ordered Si₀.₅Ge₀.₅C (No. 187), -2.25% (101̄0) biaxial strain by LDA (remark: without LO-TO splitting) => highest Γ-point phonon frequency 992 cm-1
Co5Pt3Ni2 (P4/mmm) by PET-OMat-S (machine-learned potential) (remark: without LO-TO splitting) => highest Γ-point phonon frequency 251 cm-1